[WC] PbSrTi2O6 [P4/mmm], under an applied pressure of 5 GPa: hole mass (harmonic mean over directions) = 0.478 m_e